Calculated properties

Compound; Space group; Case; Method; Remark; Lattice thermal conductivity in the c direction at 300 K [W m⁻¹ K⁻¹]
In3Al2P3As2; R3m; -; DFT (r2SCAN); doubtful; 11.57
CdHgZn2Se4; P3m1; -; DFT (r2SCAN); doubtful; 0.893
Zn7S2Se3Te2; R3m; -; DFT (PBEsol); doubtful; 6.958
GaAlN2; I-42d; -; DFT (r2SCAN); doubtful: two programs disagree under PBEsol; 100.2
GaAl2N3; P4/nmm; +2.4% biaxial strain in the (110) plane; DFT (PBEsol); doubtful: two programs disagree under PBEsol; 8.209
GeSi5; I-4m2; at 3 GPa; DFT (r2SCAN); doubtful: two programs disagree under PBEsol; 59.93
In6As5Sb; P-4m2; -; DFT (PBEsol); doubtful; 9.766
AlB2N3; P3m1; at 2.5 GPa; DFT (r2SCAN); doubtful: two programs disagree under PBEsol; 92.32
Be4Zn4S5Se3; P3m1; -; DFT (PBEsol); doubtful; 9.704
ZnCd5Se2Te4; P3m1; -; DFT (r2SCAN); doubtful; 3.116
ordered Mg0.4Zn0.6Se; R3m; -; DFT (PBEsol); doubtful; 7.968
Cd4SSe2Te; P3m1; -; DFT (r2SCAN); doubtful; 4.067